Crystal	System	Functional	Remark	Interlayer spacing between the facing atomic planes [Å]	Electrostatic potential step (vacuum above minus below) [mV]	Interlayer shear mode of rigid layers [cm-1]	Interlayer breathing mode of rigid layers [cm-1]	Electron transfer from the lower layer to the upper [×10¹² cm⁻²]
PtSSe (Se-Pt-S from the bottom) on GaS bilayer in AbbA BaC stacking	stacking sequence read from the bottom up, capital letters denote anions, lattice-matched by strain	r2SCAN+rVV10	not checked against measurements	3.236	-793.5	14.6	28.2	1.69